## HgCl2 (space group Fm-3m)
r2SCAN+D4 results
remark: doubtful: it includes the strain energy of another functional's geometry
formation energy per atom: -0.6 eV/atom
observed: HgCl2 (HgCl2 type, Pnma): formation enthalpy = -55 kcal/mol (298 K)

## TaBAsO (space group P4/nmm)
MACE-MPA-0 (machine-learned potential) results
remark: doubtful: it relaxed to a cell whose proportions differ from the given one's by over 8%
volume: 13 Å³/atom

## AgCu2Sn4 (space group R-3m)
PBEsol results
formation energy per atom: 0.0 eV/atom

## MgCd3O4 (space group Pmmm), -1.5% biaxial strain in the (001) plane
HSE06 results
longest Cd–neighbour distance in the first coordination sphere: 2.439 Å
εzz (z normal to the (001) plane): 1.403 %